Calculated properties

Ba-I, (001)-plane biaxial strain: +1.5%; HSEsol; average DOS within approximately ±0.2 eV of the Fermi level 1.071 states/eV per atom; mean carrier speed at the Fermi energy 4.339 10⁵ m/s; energy difference ΔE with respect to the unstrained lattice 1.085 meV per atom; average in-plane stress (tensile positive) 0.173 GPa